Calculations on holmium diboride (HoB2) [P6/mmm] with r²SCAN yield an interband ε2 (3 eV) of 6.0 and an interband ε2 (5 eV) of 8.6. Calculations on VPd6Bi [P4/mmm] with r²SCAN yield a largest spin moment within a sphere of 1.90 μB.